DFT results

crystal; space group; method; DOS near E_F (about ±0.4 eV) [states/eV per atom]; mixing energy relative to Cu4Ge and Cu4Si in the C2/m structure [meV atom⁻¹]
Cu8GeSi; P4/m; r2SCAN+SOC; 0.247; 1.033